When Sc6GeS5 (space group #12) (compare: mixture) is calculated with LDA, the volume V calculated within the local density approximation (LDA) is 17.06 Å^3/atom and the LDA formation energy is -1.919 eV atom⁻¹.